Computed values

* rutile GeO2, substitutional P impurity at the O site: HSE06 (remark: a further charge may be stable; not checked against measurements) highest stable charge 5 e, lowest stable charge -1 e
* pair of neutral Ga and Pb atoms in vacuum, lowest electronic state found, positive if the Pb end is positive: scalar-relativistic r2SCAN dipole moment (1.4 Å apart) 0.26 D, dipole moment (1.5 Å apart) 0.20 D, dipole moment (1.6 Å apart) 0.12 D, dipole moment (1.8 Å apart) -0.04 D, dipole moment (2 Å apart) -0.17 D, dipole moment (2.2 Å apart) 0.28 D
* monoclinic ZrO2 (space group P21/c), interstitial H next to interstitial H, charge -1, spin 1/2, about C1 symmetry, nucleus: Zr with 7 O at 2.06 to 2.28 Å, 3.32 Å from the atom with the most spin: HSE06 (remark: hardly checked against measurements for such a metal; this charge is never the stable one; much of the isotropic part may be the PAW potential's error; the isotropic part is numerically unsure by about 3 MHz; the orbital term is left out, and may be large; the isotropic part lacks core polarization) isotropic ⁹¹Zr hyperfine coupling a 7.09 MHz
* Ru (space group P63/mmc), Cu on Ru's site at the I1 stacking fault on (0001): PBEsol on r2SCAN geometries (remark: not checked against measurements; the reference site may not be converged) segregation energy (on the site nearest the fault plane, negative if bound) -0.244 eV
* organosilicate glass (SiCOH) with CH3/Si = 2/3 (Si27C18O45H54 model), reaction Si-O + H2 → Si-H + H-O of one molecule with one Si-O bond, at one 1.63 Å bond picked for a low product, with the attacked Si bonded to 3 O and 1 C, and the leaving O to 2 Si at an angle of 140° to the bond, at the transition state: r2SCAN+rVV10 (remark: the glass is a bond-switching model) imaginary wavenumber with the rest of the glass held still 903 cm-1, distance from the attacked Si to the leaving O 1.87 Å, distance from the attacked Si to the molecule's attacking H 1.71 Å, distance from the molecule's attacking H to the transferred H 1.19 Å, distance from the leaving O to the transferred H 1.09 Å
* HfF4(100) surface, reaction Hf(Me2amd)* + F* + H(Me2amd)(g) → Hf(Me2amd)2* + HF(g) (Me2amd = N,N'-dimethylacetamidinate) at a top Hf atom (originally bonded to 6 F), 1.52 nm² cell: rev-vdW-DF2//r2SCAN+rVV10 (remark: not checked against measurements; a state may be metastable) reaction energy of the ligand's uptake 0.40 eV
* polar o-HfO2 with 6.25% of the cations replaced by Ti, (111) film at -1% biaxial strain, one quasi-random Hf30Ti2O64 cell, single domain, axis 1 the long one and 3 along the polarization as counted from fluorite: r²SCAN (remark: not checked against measurements) piezoelectric constant e33 -1.49 C/m², piezoelectric constant e31 -2.04 C/m², piezoelectric constant e32 -1.70 C/m², piezoelectric constant e15 -0.36 C/m², piezoelectric constant e24 0.68 C/m²
* amorphous 3:1:1 indium-gallium-zinc oxide, O atom (neighbours Zn at 1.92 Å (which has 4 O), Zn at 1.94 Å (4 O), Zn at 1.96 Å (4 O), In at 2.17 Å (6 O); 2.98 Å from the defect) at an O vacancy (charge 0; the missing O was bonded to 2 In and 2 Zn; nearest metals In at 1.7 Å, Zn at 2.1 Å, In at 2.2 Å, Zn at 2.6 Å and Ga at 3.2 Å): LAK on r2SCAN geometries (remark: such values missed their lab check; a learned potential made the glass) quadrupole coupling C_Q of ¹⁷O 1.94 MHz, field-gradient asymmetry η 0.33
* gaseous MnS, name: manganese monosulfide: ωB97M-V//ωB97X-D3(BJ) (remark: spin-contaminated) S 3p share of the orbital emptied by vertical ionization 92 %, share of the orbital emptied by vertical ionization that lies outside the free atoms' occupied shells 5 %, root-mean-square radius of the orbital emptied by vertical ionization 1.5 Å
* unsupported 8-cation-layer HfO2 (-101) slab cleaved from the monoclinic P21/c phase, with 4 H2O taken up on each face per 35 Å² cell: PBEsol on r2SCAN+rVV10 geometries (remark: not checked against measurements) energy relative to the bulk monoclinic (P21/c) phase and free H2O at 0 K -182.4 meV per cation
* CH3CH(CH2)OH* → CH3C(CH2)OH* + H* on Rh(111): RPBE//rev-vdW-DF2 activation barrier from the adsorbed reactant 0.75 eV
* gas-phase reaction CH3CH2CH2N(CH3)CH3 → CH3CH2CH2 + N(CH3)2: a collision-limit estimate on CCSD(T)//PBE0-D3(BJ) with Lindemann falloff (remark: not checked against measurements) log10 of an upper bound on the rate constant in s⁻¹ (300 °C, in 100 Pa of N2) -9.3
* gas-phase formation of WHCl5 and SiHCl3 from WCl6 and SiH2Cl2 via ligand exchange: transition-state theory with Eckart tunneling on ωB97M-V//ωB97X-D3(BJ) (remark: not checked against measurements) log10 of the reaction probability per collision (100 °C, high-pressure limit) -17.4, log10 of the reaction probability per collision (200 °C, high-pressure limit) -14.8, log10 of the reaction probability per collision (300 °C, high-pressure limit) -13.2, log10 of the reaction probability per collision (400 °C, high-pressure limit) -12.0
* SiH2I2 on clean W(110), coverage 0.88 per nm², intact: vdW-DF2 (remark: the same calculation in r2SCAN+rVV10 missed its lab check; at best metastable, as a reacted form is lower in r2SCAN+rVV10) adsorption energy (negative if bound) -1.91 eV
* H-covered Si(111) with one adatom bound to each topmost Si, etch step (*Si)3Si• + NF3(g) → (*Si)3SiF + NF2(g) (the dangling bond taking F from NF3), 1.15 nm² cell: HSE06-D3(BJ)//r2SCAN+rVV10 (remark: its k-points omit Γ, so the gap may be too wide) lowest unoccupied level of the slab (after the step, with any gaseous product gone, relative to vacuum) -3.66 eV
* Al2O3 (amorphous, bare surface), surface Al atom (bonded to 3 O, and to Cl of the adsorbate; 0.2 Å below the adsorbate-free surface's top heavy atom) beside intact adsorbed HfCl4, coverage 0.90 per nm²: HSE06 ΔSCF on r2SCAN+rVV10 geometries (remark: its lab check passed, but had no case like this; one small patch, and a learned potential made the glass; its calibration, in a metal, may not carry over; at best metastable, as a reacted form is lower) core-level Al 2p3/2 binding energy (from the vacuum level of the adsorbate-free surface, calibrated to one measured line) 80.04 eV
* bond-breaking step that turns adsorbed SiHF into adsorbed SiF plus hydrogen adatom on Si/Ti-terminated Ti5Si3(0001): r2SCAN+rVV10//rev-vdW-DF2 (remark: not checked against measurements; run without spin, with rev-vdW-DF2's change with spin added; the program warned about an electronic state) reaction energy (each species adsorbed separately) -0.66 eV
* α-cristobalite SiO2(101) with 4.9 single silanols per nm², reaction O-Hf(MeCp)2(OMe)* + NH3 → O-Hf(MeCp)2(NH2)* + MeOH (co-reactant's ligand exchange; following O-H* + Hf(MeCp)2Me(OMe) → O-Hf(MeCp)2(OMe)* + CH4; the grafted Hf is bonded to one O of the surface), 1.63 nm² cell: RPBE//r2SCAN+rVV10 (remark: r2SCAN+rVV10 missed its lab check on barriers; a higher saddle may lie on the way; a lower path may exist) activation barrier (from the adsorbed state) 1.71 eV, transition-state energy (relative to the separated reactants) 1.57 eV, reverse barrier (from an intermediate) 1.18 eV
* bilayer of α-In2Se3-type Ga2Se3 (fourfold side up) on α-In2Se3-type Ga2Se3 (fourfold side down) with its upper layer shifted 7/12 of the cell's long diagonal from AbBcA AbCcA stacking, sites lettered from the bottom, anions in capitals, AbBcA BcAaB is at 1/3: r2SCAN+rVV10 (remark: not checked against measurements) energy relative to AbBcA BcAaB stacking 15.40 meV per unit cell, interlayer spacing between the facing atomic planes 3.316 Å
* H-covered Ge(111) with one adatom bound to each topmost Ge, etch step (*Ge)GeHCl2 + HF(g) → *GeH + GeHCl2F(g) (HF breaking the last Ge-Ge back bond), 1.25 nm² cell: transition-state theory on HSE06-D3(BJ)//r2SCAN+rVV10 with a ωB97M-V cluster correction (remark: r2SCAN+rVV10 missed its lab check on barriers) log10 of the rate of crossing the barrier in s⁻¹ (from the gas at 1 Torr, per free site, 25 °C) -30.3, log10 of the rate of crossing the barrier in s⁻¹ (from the gas at 1 Torr, per free site, 250 °C) -16.1, log10 of the rate of crossing the barrier in s⁻¹ (from the gas at 1 Torr, per free site, 600 °C) -8.4, log10 of the rate constant of crossing the barrier in s⁻¹ (from the adsorbed state, 25 °C) -24.7, log10 of the rate constant of crossing the barrier in s⁻¹ (from the adsorbed state, 250 °C) -9.1
* pair of neutral Li and W atoms in vacuum, lowest electronic state found, relative to the separate atoms: scalar-relativistic r2SCAN (remark: not checked against measurements) interaction energy (0.125 Å apart) 9301.0 eV, interaction energy (0.15 Å apart) 6633.3 eV, interaction energy (0.2 Å apart) 3664.8 eV, interaction energy (0.25 Å apart) 2220.7 eV, interaction energy (0.3 Å apart) 1448.0 eV, interaction energy (0.35 Å apart) 990.5 eV
* single Al atom on free-standing ML 1H-WSe2 with a pair of nearest-neighbour vacant Se columns: RPBE on r2SCAN+rVV10 geometries (remark: the same calculation in r2SCAN+rVV10 missed its lab check) binding energy (at its deepest site, against the free atom, positive if bound) 2.26 eV, energy relative to the free atom (at the transition state for passing through) -1.57 eV, energy relative to an adatom on the pristine sheet (at its deepest site) -1.88 eV, energy relative to an adatom on the pristine sheet (at the transition state for passing through) -1.19 eV
* 4H-SiC (space group P63mc), substitutional F impurity at the C site, 4H polytype, charge +3, on the C site with 4 Si at 1.88 to 1.90 Å, atom: F with 4 Si at 1.88 to 2.33 Å, part of the defect: HSE06 ΔSCF on r2SCAN geometries (remark: such values missed their lab check, which had only other elements) core-level F 1s binding-energy shift (relative to F on C's site at charge +1) 0.87 eV
* amorphous In-Ga-Zn oxide (In:Ga:Zn = 5:1:6), O atom (bonded to 2 In and 1 Ga; 2.72 Å from the defect) at interstitial H (charge -1; as H on metal; nearest metals Zn at 1.9 Å, In at 2.0 Å, In at 2.2 Å, Zn at 3.2 Å and Ga at 3.3 Å): HSE06 on r2SCAN geometries (remark: such values missed their lab check; a learned potential made the glass; usually not the lowest form at this charge) quadrupole coupling C_Q of ¹⁷O 5.30 MHz
* gas-phase reaction IrCp(CO)(CNMe) → IrCp(CO) + CNMe, CNMe: methyl isocyanide: a collision-limit estimate on CCSD(T)//PBE0-D3(BJ) (remark: not checked against measurements; a ground state's spin is unsure) log10 of an upper bound on the high-pressure rate constant in s⁻¹ (200 °C) -13.5, log10 of an upper bound on the high-pressure rate constant in s⁻¹ (300 °C) -7.9, log10 of an upper bound on the high-pressure rate constant in s⁻¹ (400 °C) -4.0
* Ga-Zn-O in the amorphous phase (Ga:Zn at. ratio 2:1), Zn atom (bonded to 4 O at 1.88 to 1.99 Å), defect-free, quenched sample 1: LAK on r2SCAN geometries (remark: such values missed their lab check; a learned potential made the glass) quadrupole coupling C_Q of ⁶⁷Zn 14.3 MHz
* the reaction H2O* → OH* + H* on Si-terminated tetragonal MoSi2(112) precovered with 7.3 O per nm², 1.24 nm² cell: r2SCAN+rVV10//rev-vdW-DF2 (remark: the same calculation in rev-vdW-DF2 missed its lab check on clean surfaces' barriers; the surface itself rearranges; the layer rearranges into a lower form than its reference; the layer has a lower arrangement that the search missed; the barrier may be too high, as the path starts above the reactants' lowest state; counts from the reactant's rearranged layer; the top may be too high, as its layer is in a higher form than the reactant's; may include a further rebuilding of the surface) activation barrier from the adsorbed reactant 1.03 eV, reverse activation barrier from the separately adsorbed products 2.66 eV
* In-Zn-O in the amorphous phase (In:Zn at. ratio 1:2), O atom (bonded to 2 In and 2 Zn; 2.94 Å from the defect) at an O vacancy holding two H (charge +2; as one H on metal and a hydroxyl; the missing O was bonded to 2 In and 2 Zn; nearest metals Zn at 1.9 Å, In at 2.0 Å, In at 2.3 Å, Zn at 3.0 Å and Zn at 3.5 Å): r²SCAN (remark: such values missed their lab check; a learned potential made the glass; the sign means little, as η is near 1) quadrupole coupling C_Q of ¹⁷O -2.83 MHz, field-gradient asymmetry η 0.96
* the gas-phase dissociative ionization e⁻ + SnOCl2 → SnOCl⁺ (rearranged) + Cl + 2 e⁻: CCSD(T)//ωB97X-D3(BJ) (remark: not checked against measurements) thermochemical threshold energy at 0 K 11.59 eV
* NO overlayer on IrAl(110) with both Al and Ir exposed, 1.02 nm² cell: RPBE//rev-vdW-DF2 (remark: not checked against measurements) mean adsorption energy per adsorbate (negative if bound) (1.0 per nm²) -1.58 eV, mean adsorption energy per adsorbate (negative if bound) (3.9 per nm²) -1.15 eV, mean adsorption energy per adsorbate (negative if bound) (5.9 per nm²) -1.08 eV, mean adsorption energy per adsorbate (negative if bound) (7.8 per nm²) -1.02 eV, mean adsorption energy per adsorbate (negative if bound) (9.8 per nm²) -0.86 eV, mean adsorption energy per adsorbate (negative if bound) (11.7 per nm²) -0.76 eV
* amorphous In-Ga-Zn oxide (In:Ga:Zn = 1:1:2), In atom (with a share of the trapped electrons; neighbours O at 2.16, 2.19 and 2.20 Å; nearest metal Zn at 2.75 Å; 3.31 Å from the defect) at interstitial H (charge -1; as a hydroxyl; nearest metals Zn at 2.4 Å, Zn at 2.5 Å, Zn at 2.6 Å, In at 2.8 Å and Zn at 3.1 Å): LAK on r2SCAN geometries (remark: such values missed their lab check, which had only other elements; a learned potential made the glass; it may ionize in a larger cell; metals trap two of the electrons, and in HSE06 such forms are almost never as stable as charge +1) quadrupole coupling C_Q of ¹¹⁵In -237 MHz, field-gradient asymmetry η 0.80
* AlN (space group P63mc), (10-10) cleavage through a layer of interstitial H, wurtzite structure, 12.95 H per nm² or 2 per primitive cell of the plane, neutral cell, cut between atomic planes 1.79 Å apart, with Al and N outermost on both sides, with H in the crystal before cleaving: r²SCAN (remark: the guests' form in the crystal is probably only metastable) Bader charge of H (the lower of its 2 distinct values) -0.26 e, Bader charge of H (the higher of its 2 distinct values) 0.08 e, shortest H-H distance 0.737 Å, expansion normal to the sheet 0.16 Å